DFT results

Within HSE06, anhydrous copper nitroprusside (CuFe(NO)(CN)5) is found to have a computed smallest direct gap of 3.93 eV. AsO2 (Pnma) was studied in r2SCAN, where its high-frequency relative permittivity equals 3.75. Mg2Ge3O8 (C2/m) was studied in a search for surface states (r²SCAN), where its computed band gap narrowing due to unoccupied surface states equals 0.00 eV, its computed band gap narrowing due to occupied surface states equals 0.12 eV and its computed portion of the bandgap spanned by surface states equals 0.12 eV. Within r²SCAN+U, the (100) surface of Fe3CrV4O16 (C2) is found to have a surface formation energy of 0.81 J m⁻². τ-MnAl (P4/mmm) was studied in r2SCAN, where its ρ_calc equals 4.87 g cm⁻³, its E_hull (compound itself excluded from the hull) equals -67 meV per atom and its DOS at EF equals 0.36 per eV per atom. In the lab, MnAl (τ (L1_0), P4/mmm) shows a density of 5.2 g/cm³. CaScSb (P4/nmm) was studied in r²SCAN+rVV10, where its bulk modulus B0 equals 54 GPa. Within HSE06, Al2GeSe (I-42d) is found to have a computed smallest direct gap of 2.00 eV. Within r2SCAN, B2AsP(116) (I-42d) (remark: may be polar) is found to have a surface formation energy of 1.84 J m⁻². La11LuGa20O48(001) (F222) was studied in r2SCAN, where its surface formation energy equals 1.32 J m⁻². Within r2SCAN, In3PTe3(010) (Cm) is found to have a surface formation energy of 0.38 J m⁻². Sr7CoRh8Te8O48 (P1) was studied in r2SCAN, where its volume per atom equals 13.9 Å³ per atom. PrCoAl4 (Pmma) was studied in r2SCAN, where its bulk modulus B0 equals 95 GPa.